[ωB97M-V with measured sublimation enthalpies] reaction 2 MoOCl3(g) + Si2H6(g) → Mo(s) + MoO2Cl2(g) + 2 SiCl2(g) + 3 H2(g) (remark: this method missed its lab check): reaction enthalpy ΔH at T = 298 K = -1.10 eV
[ωB97M-V with measured sublimation enthalpies] reaction Rh(cod)Cp(g) + 13 (CH3)2NNH2(g) → Rh(s) + 13 CH3NCH2(g) + 13 HCN(g) + 43/2 H2(g), cod: 1,5-cyclooctadiene (remark: this method missed its lab check): reaction enthalpy ΔH at T = 298 K = 17.52 eV
[ωB97M-V with measured sublimation enthalpies] reaction Ru(PF3)5(g) + 5 (CH3)3CNH2(g) → Ru(s) + 5 CH3CCH(g) + 5 HCN(g) + 5 PH3(g) + 15 HF(g) (remark: this method missed its lab check): reaction enthalpy ΔH at T = 298 K = 33.67 eV